formula  symmetry  method  elastic Debye temperature [K]
Ga2Al3P4As  Imm2, no. 44  GFN1-xTB (tight binding)  397.6
CaCdZnO3  P21/m, no. 11  PBEsol  418.4